DFT results

| crystal | space group | system | theory | result |
|---|---|---|---|---|
| Ba2AuN2 | P-1, No. 2 | neutral missing N atom (VN), 30-atom cell, from the pure elements | r2SCAN | formation energy 0.90 eV |
| Li5AgCu | Imm2 | - | HSE06 | average DOS within approximately ±0.4 eV of the Fermi level 0.316 states/eV per atom |